A Ga atom (bonded to 4 O; 3.06 Å from the defect) at an O vacancy with one H 3.6 Å away (charge -1; as H on metal; the missing O was bonded to 2 Ga and 1 Zn; the metals nearest to the vacant site are Ga at 1.5 Å, Ga at 1.6 Å, Zn at 2.1 Å, Ga at 3.2 Å and Ga at 3.2 Å) in amorphous gallium-zinc oxide (2:1 Ga:Zn) was studied in LAK on r2SCAN geometries (remark: such values missed their lab check; a learned potential made the glass; metals trap two of the electrons; includes a lasting rearrangement of the glass), where its ⁷¹Ga QCC (C_Q) equals 13.8 MHz.

A Ga atom (bonded to 4 O; 3.49 Å from the defect) at an O vacancy holding one H (charge +1; as H on metal; the missing O was bonded to 2 Ga and 1 Zn; nearest metals Ga at 1.6 Å, Ga at 2.0 Å, Zn at 2.5 Å, Zn at 3.1 Å and Zn at 3.3 Å) in amorphous Ga-Zn oxide (Ga:Zn = 1:1) was studied in LAK on r2SCAN geometries (remark: such values missed their lab check; a learned potential made the glass), where its ⁷¹Ga QCC (C_Q) equals -13.1 MHz.

Within HSE06 on r2SCAN geometries, a Ga atom (bonded to 5 O; to 4 O without the defect; 3.67 Å from the defect) at an O vacancy (charge +2; the missing O was bonded to 2 Ga and 1 Zn; nearest metals Zn at 2.2 Å, Ga at 2.4 Å, Ga at 2.9 Å, Zn at 3.3 Å and Ga at 3.3 Å) in amorphous Ga-Zn oxide (Ga:Zn = 5:1) (remark: such values missed their lab check; a learned potential made the glass; includes a lasting rearrangement of the glass) is found to have a ⁷¹Ga QCC (C_Q) of 17.7 MHz.

A Ga atom (bonded to 4 O at 1.80 to 1.85 Å) in amorphous In-Ga-Zn oxide (In:Ga:Zn = 2:3:1) (defect-free, quenched sample 4) was studied in LAK on r2SCAN geometries (remark: such values missed their lab check; a learned potential made the glass), where its ⁷¹Ga QCC (C_Q) equals -9.9 MHz.